Q: What does LAK + Landauer transport give for Ta substituting for Ni at the Σ3 (111)[1-10] symmetric tilt grain boundary in CsCl-type NiAl (1.76 solute atoms per nm²) (remark: the same calculation in r2SCAN missed its lab check on pure metals' clean boundaries; may not be converged)?
A: The specific resistance added to the clean boundary's is 0.764 fΩ m², the specific resistance is 1.48 fΩ m², the mean electron reflection probability is 61.5 % and the Landauer conductance per area is 0.4148 ×10¹⁵ S/m².

Task: estimate the LDA + Landauer transport result for the MnP-type NiSi (011) twin boundary with Co in place of Si (segregant areal density 3.01 nm^-2) (remark: the same calculation in r2SCAN missed its lab check on pure metals' clean boundaries; the solute hardly binds there; the solute's site lies off the boundary plane; what a magnetic solute adds depends strongly on the functional; may not be converged).
Answer: specific resistance added to the clean boundary's 0.78 fΩ m², specific resistance 2.55 fΩ m², mean electron reflection probability 59.3 % and Landauer conductance per area 0.2328 ×10¹⁵ S/m²

Q: What does PBEsol + Landauer transport give for B at the Σ17 (530)[001] symmetric tilt grain boundary in bcc W (interstitial, 3.42 solute atoms per nm²) (remark: the same calculation in r2SCAN missed its lab check on pure metals' clean boundaries; the solute changed the boundary's structure; the functionals differ widely on the added resistance; may not be converged)?
A: The specific resistance added to the clean boundary's is -0.060 fΩ m², the specific resistance is 1.33 fΩ m², the mean electron reflection probability is 55.1 % and the Landauer conductance per area is 0.4140 ×10¹⁵ S/m².

Q: What does LAK + Landauer transport give for Co substituting for Cu at the Σ5 (310)[001] symmetric tilt grain boundary in θ-CuAl2 (1.1 solute atoms per nm²) (remark: the same calculation in r2SCAN missed its lab check on pure metals' clean boundaries; may include another fault beside the boundary; may not be converged)?
A: The specific resistance added to the clean boundary's is 0.048 fΩ m², the specific resistance is 0.572 fΩ m², the mean electron reflection probability is 34.2 % and the Landauer conductance per area is 0.5983 ×10¹⁵ S/m².

Q: What does LAK + Landauer transport give for Sn at the Σ3(111)[1-10] coherent twin boundary in fcc Ir (substituted for Ir, areal solute concentration 3.12 atoms/nm²) (remark: the same calculation in r2SCAN missed its lab check on pure metals' clean boundaries; may not be converged)?
A: The specific resistance added to the clean boundary's is 0.272 fΩ m², the specific resistance is 0.372 fΩ m², the mean electron reflection probability is 40.8 % and the Landauer conductance per area is 1.098 ×10¹⁵ S/m².

Q: What does PBEsol + Landauer transport give for Cl guest atoms at the symmetric (11-23)[1-100] tilt boundary of hcp Ru (substituted for Ru, areal solute concentration 1.21 atoms/nm²) (remark: the same calculation in r2SCAN missed its lab check on pure metals' clean boundaries; may not be converged)?
A: The specific resistance added to the clean boundary's is 0.027 fΩ m², the specific resistance is 0.675 fΩ m², the mean electron reflection probability is 53.9 % and the Landauer conductance per area is 0.7979 ×10¹⁵ S/m².

Q: What does PBEsol + Landauer transport give for the Sn-doped Σ3 (112)[1-10] symmetric tilt grain boundary of fcc Rh (substituted for Rh, areal solute concentration 1.41 atoms/nm²) (remark: the same calculation in r2SCAN missed its lab check on pure metals' clean boundaries; may not be converged)?
A: The specific resistance added to the clean boundary's is 0.037 fΩ m², the specific resistance is 0.422 fΩ m², the mean electron reflection probability is 49.2 % and the Landauer conductance per area is 1.166 ×10¹⁵ S/m².

Task: estimate the LAK + Landauer transport result for Sc at the Σ3 (112)[1-10] coherent twin boundary in bcc Mo (substituted for Mo, areal solute concentration 8.22 atoms/nm²) (remark: the same calculation in r2SCAN missed its lab check on pure metals' clean boundaries; the solute hardly binds there; the solute's site lies off the boundary plane; the solute changed the boundary's structure; may not be converged).
Answer: specific resistance added to the clean boundary's 0.474 fΩ m², specific resistance 1.15 fΩ m², mean electron reflection probability 57.0 % and Landauer conductance per area 0.4957 ×10¹⁵ S/m²